First-principles data

With DFT (PBE), we obtain for cubic SrHfO3 (Pm-3m) (at 5 GPa) an atomic volume of 13.9 Å^3/atom.

Calculations on La2YLuO6 (Pm) with DFT (PBEsol) yield an atomic volume of 14.4 Å^3/atom.

With DFT (PBE), we obtain for MgZnO₂ (#6) ((001)-plane biaxial strain: +0.5%) an atomic volume of 10.0 Å^3/atom.

With vdW-DF2, we obtain for PbZnSSe (P3m1) an atomic volume of 32.0 Å^3/atom.

With optB88-vdW, we obtain for GaBPSb (#160) an atomic volume of 19.5 Å^3/atom.

Calculations on Fe₆PtPd (#123) with DFT (PBEsol) yield an atomic volume of 12.4 Å^3/atom.

With MACE-MPA-0 (machine-learned potential), we obtain for FePdNiPt (#123) ((001)-plane biaxial strain: -2.4%) an atomic volume of 13.5 Å^3/atom.

With DFT (PBEsol), we obtain for LaCu₄Ni (#65) ((001)-plane biaxial strain: -1%) an atomic volume of 14.7 Å^3/atom.